Simulation summary

1. monoclinic Li₂UO₃ (C2/m, No. 12): HSE06 net magnetization 0.33 μB per atom
2. NbW3Se7Te (P3m1), +1.5% uniaxial strain along [1-100]: HSE12 DOS within ~0.4 eV of EF 0.178 states/eV per atom
3. monoclinic Ga₂Sb₂Se₃Te₃ (P2/m, No. 10): r2SCAN+D3(BJ) atomic volume 27.2 A^3/atom
4. monoclinic C₂H₂N₆O₄ (P2₁/c, No. 14), at 2 GPa: HSE06+D3(BJ) (remark: doubtful) electron effective mass m* 5.61 m₀
5. triclinic C₂₀H₁₃Br₂As (P1̄, No. 2): rVV10 Hill-averaged shear modulus GH 4.17 GPa, Hill-averaged Young's modulus 11.25 GPa, ν (Hill average) 0.348
6. Cd3Be2S5 (Imm2), on the lattice of Cd3Be2Se5: r²SCAN θD^el 288.6 K
7. trigonal ZrPt₄S₇Se₃ (P3m1, No. 156): MN12-SX theoretical smallest direct gap 1.351 eV
8. tetragonal CoNiAl₂ (P4/mmm, No. 123): MS0 E_f -0.68 eV atom⁻¹
9. rhombohedral CaSc₂FeS₆ (R3̄, No. 148): SCAN net magnetization 0.20 μB per atom
10. monoclinic Sn₂GeTe₃ (C2/c, No. 15): r²SCAN ρ_calc 6.298 g/cm^3, nearest-neighbor distance averaged over all atoms 3.060 Å, unit cell dimension a 7.669 Å, lattice parameter b 13.23 Å, unit-cell edge length c 7.632 Å, β (conventional cell) 109.4 degrees
11. monoclinic CoAg₄Ni₃ (Pm, No. 6): EAM (force field) θD^el 261.7 K
12. WTe2 (P63/mmc): r²SCAN (remark: doubtful: it includes the strain energy of another functional's geometry) E_f 0.02 eV atom⁻¹ [expt.: WTe2 (Pmn21): formation enthalpy -38 kJ/mol, or -0.131 eV/atom (single crystal, 298.15 K, fluorine combustion calorimetry)]